First-principles data

When La₂YbS₄ (I4̄2d, tetragonal) (temperature: 300) is calculated with r²SCAN, the four-phonon scattering fraction for heat-carrying modes at 300 K from the Boltzmann transport equation with r2SCAN is 13 % and the mean free path above which phonons carry half of the heat at 300 K (Boltzmann transport, r²SCAN) is 18.1 nm.
We ran r²SCAN on ZrTi₂O₆ (I4̄2d, tetragonal) and found that its E_f is -3.42 eV/atom.
We ran r²SCAN+rVV10 on KCu₆S₂ (I4/mmm, tetragonal) and found that its theoretical density is 5.86 g cm⁻³, its energy above the lowest-energy combination of other phases is 9 meV per atom, its E_coh is 3.92 eV/atom and its DOS at EF is 0.16 per eV per atom.
We ran HSE on Lu2ZnS4 (Fd-3m) and found that its net magnetic moment μ is 0.00 μ_B/atom.
We ran HSE on ZnTaF₆ (R3̄m, rhombohedral) and found that its E_f is -2.99 eV/atom.
When ThPo (Pm3̄m, cubic) is calculated with r²SCAN, the E_f is -0.91 eV/atom.
When Zr₂CI₂ (P3̄m1, trigonal) is calculated with PBEsol with the coupling to phonons, the Sommerfeld coefficient is 1.95 mJ/(mol K²).
When BeH₂S₂ (Fdd2, orthorhombic) is calculated with time-dependent LDA, the TDDFT principal electron energy-loss peak position is 20.2 eV.
We ran r²SCAN+rVV10 on LiZrPtTl (F4̄3m, cubic) and found that its theoretical density is 11.88 g cm⁻³ and its E_coh is 4.67 eV/atom.
We ran scattering in proportion to the density of states in r²SCAN with spin-orbit coupling on UO₂Br₂ (uranyl bromide) (I4/mmm, tetragonal) (temperature: 600, doping: 20) and found that its n-type Seebeck coefficient S (n = 10²⁰ cm⁻³, T = 600 K, scattering rate ∝ DOS) is -321 μV K⁻¹ and its S (p = 10²⁰ cm⁻³, T = 600 K, τ⁻¹ ∝ DOS) is 150 μV K⁻¹.
When Ho₂AlGe₂ (Immm, orthorhombic) is calculated with GGA-PBEsol, the fully quasi-harmonic average linear thermal expansivity at 300 K using the PBEsol functional is 13.0 ×10⁻⁶ K⁻¹ and the degree of compensation of positive thermal expansion by NTE modes at T = 300 K, calculated with PBEsol is 0.0 %.
We ran GGA-PBEsol on HfTiH₃ (Cmme, orthorhombic) and found that its volume is 9.0 A^3/atom.